Computed values

1. am-InGaZnO$_{4}$, O atom (bonded to 1 Ga and 3 Zn; 3.96 Å from the defect) at an O vacancy holding one H (charge -1; as H on metal; the missing O was bonded to 3 In and 1 Ga; nearest metals In at 1.6 Å, In at 1.8 Å, In at 2.2 Å, Zn at 3.5 Å and Ga at 3.6 Å): LAK on r2SCAN geometries (remark: such values missed their lab check; a learned potential made the glass; metals trap two of the electrons, and in HSE06 such forms are almost never as stable as charge +1) oxygen-17 quadrupolar coupling C_Q 1.12 MHz